bcc Fe [Im-3m], Si substituting for Fe, 1 in 32
functional: r²SCAN
unit-cell edge length a: 2.857 Å
⟨d⟩ from the doped site to its 8 NNs: 2.474 Å
relative change in mean atomic volume: -1.095 %

MnCo3Fe6Ni6 [I4mm]
functional: MACE-MPA-0 (machine-learned potential)
average volume per atom: 11 A^3/atom

Ti2TaWAl8 [Pm]
functional: r²SCAN
average volume per atom: 16 A^3/atom

Hg7SeTe6 [Cm], neutral Te vacancy defect (site 1 of 6), vs. pure elements, 42 atoms/cell
functional: LDA
remark: doubtful: it includes the strain energy of another functional's geometry
E_form: 2.0 eV

SnAt2 [P6_3mc], atomically thin sheet, number of layers: 1
functional: r2SCAN+rVV10
directionally averaged hole effective mass (harmonic mean): 0.742 m_e

Mg2NF [Fd-3m]
functional: SCAN+rVV10
ΔE_f: -2.0 eV/atom

CaLaPd4Ge2 [P-6m2], Al atom occupying a Ge lattice site, site fraction 1/8
functional: HSE
D(E) averaged from about 0.4 eV below to about 0.4 eV above E_F: 0.456 states/eV per atom

Ba2ThCu2Se5 [C2/m], (010) slab, t_film = 8.4 Å
functional: HSEsol
calculated VBM–CBM gap: 2.0 eV

Ge3Si [P3]
functional: AM05
calculated occupied-unoccupied gap: 0.121 eV

TaNiGa [P-62m], (10-10) slab, t_film = 16.3 Å
functional: GGA-PBEsol
WF: 4.3 eV

chalcopyrite CuAlS2, Fe atom occupying a Cu lattice site, site fraction 1/8
functional: r²SCAN
energy of substitution: 0.9 eV

Co8Al [I4/mmm], (001) surface, 5.2 Å film
functional: r²SCAN
mean nearest-neighbour distance: 2.451 Å
slab thickness d between the centres of the outermost atoms: 3.653 Å
min. internuclear distance: 2.442 Å